First-principles data

Compound & Space group & Theory & Calculated direct band gap [eV] & D$_{calc}$ [g/cm3] & Formation energy with respect to competing phases [meV atom⁻¹] \\
\hline
PbBiO2I & Cmcm & DFT-HSE06 & 3.39 & 8.36 & -44 \\